Calculations on palladium(111) on top of indium borate (10-11) with r²SCAN+rVV10 (remark: this method failed a lab check: work of separation) yield a W_sep of 1.17 J/m².
With r²SCAN+rVV10, we obtain for Zr2InN(0001) on top of gold(100), fit 4 a W_sep of 4.44 J/m², a shortest nearest-neighbor distance across the interface of 2.73 Å and a work function of Zr2InN minus that of Au of -0.539 eV.
Calculations on zinc metatitanate (0001) on top of rhombohedral molybdenum disulfide (0001) with r²SCAN+rVV10 yield a W_sep of 0.532 J/m², a shortest nearest-neighbor distance across the interface of 2.58 Å and an interfacial dipole of 0.562 eV.
With r²SCAN+rVV10, we obtain for iridium oxide (101) on top of ruthenium(0001) a W_sep of 3.57 J/m², a shortest nearest-neighbor distance across the interface of 1.94 Å and a work function of IrO2 minus that of Ru of 0.184 eV.